First-principles data

1. ferroelectric orthorhombic hafnium oxide, N–N defect pair (NO–NO), charge -1, spin 1/2, on the O site with 3 Hf at a mean 2.10 Å and the O site with 4 Hf at a mean 2.18 Å, about C1 symmetry, nucleus: Hf with 2 N at 2.10 to 2.15 Å and 5 O at 2.12 to 2.21 Å, 2.1 Å from the atom with the most spin: PBEsol on HSE06 geometries (remark: this charge is never the stable one; the electron may be partly the host's own; the isotropic part lacks core polarization) isotropic hyperfine coupling constant of ¹⁷⁷Hf -25.3 MHz, ¹⁷⁷Hf anisotropic hyperfine parameter b (A∥ = a + 2b) -0.26 MHz
2. HZO (HfZrO4) (Pc, no. 7), Sc-for-Hf substitution (ScHf), polar orthorhombic phase, Hf and Zr in alternate (001) planes, charge 0, spin 1/2, about C1 symmetry, nucleus: Hf with 7 O at 2.03 to 2.25 Å, 2.25 Å from the atom with the most spin: r2SCAN on HSE06 geometries (remark: a lower, rearranged state exists; the isotropic part lacks core polarization) isotropic hyperfine coupling constant of ¹⁷⁷Hf -14.9 MHz, ¹⁷⁷Hf anisotropic hyperfine parameter b (A∥ = a + 2b) -0.60 MHz